We ran PBE+D3(BJ) on a two-dimensional crystal of CdSc$_2$Se$_4$ (parallel-stacked bilayer, Se on top of Se) and found that its theoretical band gap is 1.29 eV.